First-principles data

| crystal | symmetry | case | functional | remark | electron affinity (EA) [eV] |
|---|---|---|---|---|---|
| monoclinic IrSiTe(010) slab | P21/c, monoclinic | 6.3 Å film | r²SCAN | - | 4.68 |
| trigonal Ga2PSb(11-20) slab | P3m1, trigonal | 8.1 Å film | r²SCAN | - | 3.82 |
| Hg5SeTe4 | I-4 | (100) surface, 15.3 Å film | r²SCAN | - | 4.42 |
| LiBa2AlS4 | P21/m | (100) surface, 13.7 Å film | vdW-DF3-opt2 | - | 3.54 |
| In2TeS | R3m | sheet, 1 layer | rVV10 | doubtful | 5.16 |
| BaH4O2Br2 | C2/c | (001) surface, 11.4 Å film | r2SCAN-L | - | 1.66 |
| RaGa2Br6 | - | 2D form | r²SCAN | - | 3.20 |
| low-cristobalite BeF2(001) slab | - | 6.6 Å film | TPSS | - | 2.03 |
| monoclinic IrP2(010) slab | P21/c, monoclinic | 5.8 Å film | rev-vdW-DF2 | - | 4.94 |
| hexagonal NaGeP(11-20) slab | P63mc, hexagonal | 7.2 Å film | DFT-LDA | - | 3.31 |
| Hf2TiS6 | - | neutral S_Hf in a sheet, 36-atom cell | DFT-LDA | doubtful | 5.55 |
| CaPb2O2Cl2 | - | 2D form | HSE | - | 2.68 |
| YInGaN3 | - | thin film exposing the (100) face, about 11 Å thick (on the ordered crystal's own axes), with P for the outermost N | HISS | doubtful: this k-mesh is coarse for a metal | 5.32 |
| orthorhombic Ag2GeTe3(110) slab | Cmc21, orthorhombic | 6.6 Å film | HISS | - | 4.15 |
| rhombohedral SrLaAsS(11-20) slab | R3m, rhombohedral | 6.5 Å film | HSE | - | 2.77 |
| tetragonal AlB2N2P(100) slab | I-4m2, tetragonal | 5.9 Å film | DFT-LDA | doubtful: the cells may differ in a second way, such as a distortion that only some of them made, so their differences needn't come from the stated change | 4.34 |
| Rb2CaZn2S4 | C2/m | (010) surface, 4.0 Å film | r²SCAN | - | 1.51 |
| ThNI | P4/nmm | sheet, 1 layer | r2SCAN+D3(BJ) | - | 3.05 |
| SnSSe | - | neutral S_Se in a sheet, 24-atom cell | GGA-PBEsol | - | 5.25 |
| hexagonal SrCuAs(11-20) slab | P63/mmc, hexagonal | 4.2 Å film | HSE | doubtful: this k-mesh is coarse for a metal | 2.37 |
| tetragonal In2PbF4 | I4/mmm, tetragonal | 2D form, 4 layers | r2SCAN+rVV10 | - | 3.64 |
| hexagonal Sc2GeTe(11-20) slab | P63/mmc, hexagonal | 4.0 Å film | HSE | doubtful: this k-mesh is coarse for a metal | 4.18 |
| monoclinic SbSe | C2/m, monoclinic | 2D form, 1 layer | HSE06+D3(BJ) | doubtful | 4.51 |
| tetragonal Al3PAs2(100) slab | I-4m2, tetragonal | 4.0 Å film | BLYP | - | 3.15 |
| monoclinic HgZn2Se3(010) slab | Cc, monoclinic | 6.2 Å film | DFT-LDA | - | 4.01 |
| MoTlOI4 | C2 | sheet, 2 layers | HSE | not the ground state | 4.95 |
| monoclinic Sr2ScSbO6(010) slab | P21/c, monoclinic | 5.7 Å film | HSE12s | - | 1.91 |
| orthorhombic ZnSiO3(100) slab | Pnma, orthorhombic | 9.8 Å film | HISS | - | 2.70 |
| tetragonal CsIF(110) slab | I4/mmm, tetragonal | 12.3 Å film | r²SCAN | - | 3.01 |
| K2S2O5 | P21/m | (010) surface, 6.1 Å film | HISS | - | 1.52 |
| monoclinic Ga4Al2AsSb5(100) slab | C2, monoclinic | 12.8 Å film | DFT-LDA | - | 4.27 |
| rhombohedral HfZr3Se8 | R-3m, rhombohedral | 2D form, 1 layer | rev-vdW-DF2 | - | 5.30 |